When BiBr2I in C2/m, No. 12 is calculated with MACE-MPA-0+D3(BJ) (machine-learned potential) (remark: without LO-TO splitting), the highest zone-center phonon is 164 cm-1.

When KMg2BO3F2 in R32 is calculated with SevenNet-l3i5 (machine-learned potential) (remark: without LO-TO splitting), the highest zone-center phonon is 1243 cm-1.

When perfluoropentacene in C2/m, No. 12 (pressurized to 2 GPa) is calculated with rVV10 (remark: without LO-TO splitting), the highest zone-center phonon is 2245 cm-1.

We ran PET-OMat-S (machine-learned potential) on PtCu8 in I4/mmm, No. 139 (remark: without LO-TO splitting) and found that its highest zone-center phonon is 229 cm-1.

We ran DFT-PBEsol on fct iron platinum (remark: without LO-TO splitting) and found that its highest zone-center phonon is 239 cm-1.

When Cu3InSnBi in R3, No. 146 is calculated with PET-OMAD-S (machine-learned potential) (remark: without LO-TO splitting), the highest zone-center phonon is 212 cm-1.

We ran MACE-MPA-0 (machine-learned potential) on V4GaGeC2 in P-6m2 (remark: without LO-TO splitting) and found that its highest zone-center phonon is 533 cm-1.

We ran rVV10 on TiVNb2S8 in P-3m1, No. 164 (remark: without LO-TO splitting) and found that its highest zone-center phonon is 388 cm-1.